## HgWO4 (C2/c)
r2SCAN results
average self-force constant of Hg: 189 N/m
average self-force constant of W: 812 N/m
average self-force constant of O: 263 N/m

## CuAsO₄ (C2/m, No. 12)
r2SCAN+rVV10 results
average self-force constant of Cu: 439 N/m
average self-force constant of As: 508 N/m
average self-force constant of O: 279 N/m

## Ba₂InMoO₆ (I4/mmm, No. 139)
r2SCAN+U results
average self-force constant of Ba: 98 N/m
average self-force constant of In: 272 N/m
average self-force constant of Mo: 474 N/m
average self-force constant of O: 161 N/m

## NaSr₃Be₃(BO₃)₃F₄ (R3m, No. 160)
r2SCAN results
average self-force constant of Na: 59 N/m
average self-force constant of Sr: 108 N/m
average self-force constant of Be: 294 N/m
average self-force constant of B: 651 N/m
average self-force constant of O: 363 N/m
average self-force constant of F: 103 N/m

## β-Y₂NCl₃ (C2/m, No. 12)
r2SCAN results
average self-force constant of Y: 190 N/m
average self-force constant of N: 196 N/m
average self-force constant of Cl: 74 N/m

## Li(NH3)B3H8 (Cc)
r2SCAN+rVV10 results
average self-force constant of Li: 63 N/m
average self-force constant of B: 463 N/m
average self-force constant of N: 802 N/m
average self-force constant of H: 182 N/m

## eta-carbide Nb₄Ni₂C
r2SCAN results
average self-force constant of Nb: 211 N/m
average self-force constant of Ni: 124 N/m
average self-force constant of C: 266 N/m

## TlHoTe2 (R-3m)
r2SCAN+rVV10 results
average self-force constant of Tl: 25 N/m
average self-force constant of Ho: 95 N/m
average self-force constant of Te: 75 N/m

## NbNiSi (Pnma, No. 62)
r2SCAN results
average self-force constant of Nb: 215 N/m
average self-force constant of Ni: 162 N/m
average self-force constant of Si: 225 N/m

## CuAlTeSe (Cc, No. 9)
r2SCAN results
average self-force constant of Cu: 61 N/m
average self-force constant of Al: 148 N/m
average self-force constant of Te: 139 N/m
average self-force constant of Se: 139 N/m

## Sr₂CaP₄ (Fdd2, No. 43)
r2SCAN+rVV10 results
average self-force constant of Sr: 88 N/m
average self-force constant of Ca: 70 N/m
average self-force constant of P: 122 N/m

## Nb₂CAs MAX phase
r2SCAN results
average self-force constant of Nb: 236 N/m
average self-force constant of C: 217 N/m
average self-force constant of As: 192 N/m

## Sr2Cu2ZnO2S2 (I4/mmm)
r2SCAN results
average self-force constant of Sr: 106 N/m
average self-force constant of Cu: 32 N/m
average self-force constant of Zn: 170 N/m
average self-force constant of O: 142 N/m
average self-force constant of S: 95 N/m

## Ag3Cr(NH3)6(CN)6·2H2O (P-1)
r2SCAN+rVV10 results
average self-force constant of Ag: 126 N/m
average self-force constant of Cr: 408 N/m
average self-force constant of C: 675 N/m
average self-force constant of O: 555 N/m
average self-force constant of N: 730 N/m
average self-force constant of H: 270 N/m

## ZnCo3O7 (R-3)
r2SCAN+U results
average self-force constant of Zn: 163 N/m
average self-force constant of Co: 531 N/m
average self-force constant of O: 260 N/m

## La₂Ni₂O₅ (P4₂/m, No. 84)
r2SCAN+U results
average self-force constant of La: 203 N/m
average self-force constant of Ni: 302 N/m
average self-force constant of O: 180 N/m